Crystal	Space group	Theory	Elastic constant C44 [GPa]	Poisson's ratio (Hill average)	Longitudinal speed of sound in a polycrystal [km/s]	Transverse speed of sound in a polycrystal [km/s]	Elastic Debye temperature [K]
rhombohedral ScInO₃	R3c	SevenNet-l3i5 (machine-learned potential)	66.21	0.322	6.706	3.433	492.0